Calculated properties

Crystal & Space group & Case & Functional & Remark & Result \\
\hline
gas-phase dissociation SnMeEt → SnMe + C2H5 & - & - & B2GP-PLYP-D3(BJ)//ωB97X-D3(BJ) & not checked against measurements & BDE at 0 K 2.15 eV \\
monoclinic IGZO (InGaZnO$_4$) & P2/m & N substitutional on O paired with a Si substitutional on Ga, Ga and Zn ordered in rows, charge 0, on the O site with 2 Ga at 1.90 Å and 2 Zn at 1.99 to 2.34 Å, atom: N with 1 Si at 1.70 Å, 1 Ga at 1.93 Å and 2 Zn at 1.98 to 2.18 Å, part of the defect & r2SCAN ΔSCF & such values missed their lab check & N 1s XPS chemical shift vs. N on the O site (q = -1) 0.78 eV; initial-state contribution to the N 1s core-level shift relative to substitutional N on the O site in charge state -1 0.54 eV; N 1s XPS shift due to final-state effects (referenced to nitrogen substituting for oxygen in the -1 charge state) 0.24 eV \\